DFT (PBEsol) run on KTiF2BrCl (I4/mmm, no. 139) finished: KTiF2Cl2–KTiF2Br2 mixing energy (P4/mmm endmembers as reference) = 4.115 meV per atom, VRH Poisson's ratio = 0.298, aggregate compressional wave velocity V_P = 5.064 km/s, polycrystalline shear wave velocity = 2.718 km/s, Debye temperature derived from elastic moduli = 324.6 K
AM05 run on PdAg (Pmmn, no. 59) finished: density of electronic states g(E) within roughly 0.2 eV on either side of the Fermi level = 0.578 states/eV per atom, mean magnitude of the group velocity on the Fermi surface = 4.227 10⁵ m/s